r2SCAN+rVV10 run on Si(100)-(2×1) surface made up of H–Si–Si–OH dimers with all OH groups on one side of the row, band of the Si-O stretch of OH bonded to Si (one mode per cell) at the reacting site after the step O-H* + Hf(NEtMe)4 → O-Hf(NEtMe)3* + HNEtMe, cell covering 1.2 square nanometres (remark: the product may have lower forms) finished: ω_harm = 856 cm^-1, harmonic wavenumber with deuterium substituted for hydrogen = 857 cm^-1
r2SCAN+rVV10 run on β-Si3N4(0001) with 6.0 NH2/nm² and 6.0 NH/nm², band of the antisymmetric N-H stretch of weakly hydrogen-bonded NH2 bonded to Si (3 modes per cell) at the reacting site before the step N-H* + HfCp(NMe2)3 → N-Hf(C5H5)(NMe2)2* + HNMe2, cell covering 1.5 square nanometres (remark: such values missed their lab check in r2SCAN+rVV10) finished: intensity-weighted ⟨ν̃_harm⟩ = 3600 cm^-1, harmonic wavenumber with deuterium substituted for hydrogen = 2654 cm^-1
PBEsol run on amorphous SiO2 with a surface OH density of 4.1 nm⁻², band of the umbrella of CH3 bonded to O (mixed with the scissor of CH2 bonded to two C; 3 modes per cell) at the reacting site after the step O-H* + Si(nPr)(OMe)3 → O-Si(nPr)(OMe)2* + MeOH, cell covering 1.5 square nanometres (remark: such values missed their lab check in r2SCAN+rVV10; one small patch, and a learned potential made the glass; the product may have lower forms) finished: intensity-weighted ⟨ν̃_harm⟩ = 1412 cm^-1
HSE06 at r2SCAN's lattice run on InGaZnO4 (P2/m, no. 10), fluorine–hydrogen defect pair (F_i–H_i), Ga and Zn ordered in rows, charge 0, C1 symmetry, local vibrational mode: the 3rd highest of 6, a bend or wag of H across its bond to O finished: harmonic wavenumber for a supercell of 84 lattice sites with single-k-point sampling = 845 cm^-1
r2SCAN+rVV10 run on hydroxylated monoclinic HfO2(-111), with 2.3 terminal OH and 2.3 bridging OH per nm², loss peak (mostly the O-H stretch of hydrogen-bonded OH bonded to two Hf) in the infrared difference spectrum (after less before, reacting groups only, field normal to the surface, 20 cm-1 line width) of the step O-H* + ZnEt2 → O-ZnEt* + C2H6, 1.3 nm² cell (remark: such values missed their lab check in r2SCAN+rVV10; the product may have lower forms) finished: ω_harm = 3112 cm^-1
PBEsol at r2SCAN's lattice run on 4H-SiC, phosphorus–hydrogen defect pair (P_C–H_i), 4H polytype, charge 0, Cs symmetry, local vibrational mode: the 3rd highest of 3 finished: harmonic vibrational wavenumber = 1276 cm^-1
RPBE run on diamond-cubic Ge (Fd-3m), Si on Ge's site next to interstitial H, at the measured lattice, charge -1, C3v symmetry, local vibrational mode: the 3rd highest of 3, 2-fold degenerate (remark: the cell may be too small) finished: harmonic wavenumber for a supercell of 64 lattice sites with single-k-point sampling = 409 cm^-1
r2SCAN+rVV10 run on pristine Ru(0001) slab, band of the rock of CH3 bonded to N (mixed with the skeletal bend at N bonded to two C and two Ru; Hf-N stretch of N bonded to two C and Hf; the 4th highest in wavenumber of 4 such; 2 modes per cell) at the reacting site after the step Hf(NMe2)4 → Hf(NMe2)3* + NMe2*, cell covering 1.0 square nanometres (remark: such values missed their lab check in r2SCAN+rVV10; the product may have lower forms) finished: intensity-weighted ⟨ν̃_harm⟩ = 520 cm^-1, harmonic wavenumber with deuterium substituted for hydrogen = 449 cm^-1
ωB97X-D3(BJ) run on gaseous Y(OH), name: hydroxoyttrium finished: harmonic frequency 1 of 4 (lowest to highest) = 321 cm^-1, harmonic frequency 2 of 4 (lowest to highest) = 333 cm^-1, harmonic frequency 3 of 4 (lowest to highest) = 680 cm^-1, harmonic frequency 4 of 4 (lowest to highest) = 3994 cm^-1
r2SCAN+rVV10 run on saturated AlN(10-10) with one Al–NH2 bond per topmost Al and one N–H bond per topmost N, band of the wag of NH2 bonded to Al and Hf (mixed with the twist of NH2 bonded to Al and Hf; one mode per cell) at the reacting site after the step N-H* + Hf(NMe2)4 → N-Hf(NMe2)3* + HNMe2, cell covering 0.9 square nanometres (remark: noisy force constants; the product may have lower forms) finished: ω_harm = 843 cm^-1, harmonic wavenumber with deuterium substituted for hydrogen = 622 cm^-1
r2SCAN run on sapphire (Al2O3), carbon–germanium defect pair (C_Al–Ge_Al), charge +2, C3 symmetry, local vibrational mode: the 2nd highest of 2, mostly of atoms other than the defect's C (remark: its lab check passed, but had no case like this) finished: harmonic vibrational wavenumber = 1044 cm^-1
PBEsol at r2SCAN's lattice run on sphalerite ZnTe, nitrogen–hydrogen defect pair (N_Te–H_i), charge 0, C3v symmetry, local vibrational mode: the highest of 5, mainly a stretch of N-H finished: harmonic wavenumber for a supercell of 64 lattice sites with single-k-point sampling = 3275 cm^-1
ωB97X-D3(BJ) run on gaseous Ni(N2)⁻, doublet, in loosely held pieces, anion of: (dinitrogen)nickel finished: harmonic frequency 1 of 3 (lowest to highest) = 22 cm^-1, harmonic frequency 2 of 3 (lowest to highest) = 67 cm^-1, harmonic frequency 3 of 3 (lowest to highest) = 2495 cm^-1
PBEsol run on GaAs(100)-(2×2), ending in As dimers with one H each, band of the bend of AsH bonded to As and two Ga (the higher in wavenumber of 2 such; 4 modes per cell), cell covering 1.3 square nanometres finished: intensity-weighted ⟨ν̃_harm⟩ = 600 cm^-1
ωB97X-D3(BJ) run on gaseous ZrOBr, name: bromooxozirconium finished: harmonic frequency 1 of 3 (lowest to highest) = 150 cm^-1, harmonic frequency 2 of 3 (lowest to highest) = 294 cm^-1, harmonic frequency 3 of 3 (lowest to highest) = 1001 cm^-1
ωB97X-D3(BJ) run on gaseous ClCN⁺, doublet, cation of: cyanogen chloride finished: harmonic frequency 1 of 4 (lowest to highest) = 360 cm^-1, harmonic frequency 2 of 4 (lowest to highest) = 412 cm^-1, harmonic frequency 3 of 4 (lowest to highest) = 858 cm^-1, harmonic frequency 4 of 4 (lowest to highest) = 2052 cm^-1
HSE06 at r2SCAN's lattice run on monoclinic ZrO2, carbon–hydrogen defect pair (C_O–H_i), charge +1, at a 3-fold site of O, C1 symmetry, local vibrational mode: the highest of 3, mainly a stretch of C-H finished: harmonic vibrational wavenumber = 3110 cm^-1
ωB97X-D3(BJ) run on gaseous BiF2⁻, triplet, anion of: bismuth difluoride (remark: a ground state's spin is unsure) finished: harmonic frequency 1 of 4 (lowest to highest) = 68 cm^-1, harmonic frequency 2 of 4 (lowest to highest) = 70 cm^-1, harmonic frequency 3 of 4 (lowest to highest) = 329 cm^-1, harmonic frequency 4 of 4 (lowest to highest) = 390 cm^-1
PBEsol at r2SCAN's lattice run on α-GaN, hydrogen–nitrogen defect pair (H_i–N_i), charge +1, C1 symmetry, local vibrational mode: the 3rd highest of 7, mainly a stretch of N-N finished: harmonic vibrational wavenumber = 1267 cm^-1
PBEsol at r2SCAN's lattice run on zinc-blende InP, phosphorus antisite on the indium site (P_In), charge +2, Td symmetry, local vibrational mode: the 2nd highest of 2 found about its light atoms, mostly of atoms other than the defect's P, 3-fold degenerate, in a phonon gap (remark: its lab check passed, but had no case like this; further local modes may be missing) finished: harmonic wavenumber for a supercell of 64 lattice sites with single-k-point sampling = 250 cm^-1
ωB97X-D3(BJ) run on gaseous GeH(OH)⁻, doublet, anion of: hydrido(hydroxo)germanium finished: harmonic frequency 1 of 6 (lowest to highest) = 275 cm^-1, harmonic frequency 2 of 6 (lowest to highest) = 535 cm^-1, harmonic frequency 3 of 6 (lowest to highest) = 679 cm^-1, harmonic frequency 4 of 6 (lowest to highest) = 882 cm^-1, harmonic frequency 5 of 6 (lowest to highest) = 1675 cm^-1, harmonic frequency 6 of 6 (lowest to highest) = 3913 cm^-1
ωB97X-D3(BJ) run on gaseous SnFI2, name: fluorodiiodotin finished: harmonic frequency 1 of 6 (lowest to highest) = 50 cm^-1, harmonic frequency 2 of 6 (lowest to highest) = 113 cm^-1, harmonic frequency 3 of 6 (lowest to highest) = 120 cm^-1, harmonic frequency 4 of 6 (lowest to highest) = 199 cm^-1, harmonic frequency 5 of 6 (lowest to highest) = 240 cm^-1, harmonic frequency 6 of 6 (lowest to highest) = 607 cm^-1
r2SCAN run on C (Fd-3m, no. 227), hydrogen–hydrogen defect pair (H_i–H_i), charge 0, C3v symmetry, local vibrational mode: the highest of 3, shared by the defect's H and H finished: harmonic vibrational wavenumber = 3824 cm^-1, harmonic wavenumber with deuterium substituted for both of the defect's hydrogen atoms = 2780 cm^-1, harmonic LVM frequency ω with ¹³C instead of ¹²C at one C neighbor 1.02 Å from the defect H atom = 3818 cm^-1
rev-vdW-DF2 run on one-third dissociated H2S monolayer on zinc-blende ZnS(110) (one molecule per surface Zn, fragments SH and H), band of the torsion of SH bonded to Zn (mixed with the bend of SH bonded to three Zn; the higher in wavenumber of 2 such; one mode per cell), cell covering 1.2 square nanometres finished: ω_harm = 464 cm^-1
ωB97X-D3(BJ) run on gaseous PdOBr⁺, triplet, cation of: bromooxopalladium (remark: a ground state's spin is unsure) finished: harmonic frequency 1 of 4 (lowest to highest) = 77 cm^-1, harmonic frequency 2 of 4 (lowest to highest) = 90 cm^-1, harmonic frequency 3 of 4 (lowest to highest) = 179 cm^-1, harmonic frequency 4 of 4 (lowest to highest) = 634 cm^-1
HSE06 at r2SCAN's lattice run on wurtzite ZnO (P63mc), interstitial O, charge 0, C1 but nearly Cs symmetry, local vibrational mode: the 3rd highest of 4, an asymmetric Zn-O-Zn stretch (remark: its lab check passed, but had no case like this; may lie within the host's longitudinal optical band) finished: harmonic vibrational wavenumber = 612 cm^-1